PET-OMat-S (machine-learned potential) gives AlB6As7 (R3) an incompressibility of 114 GPa.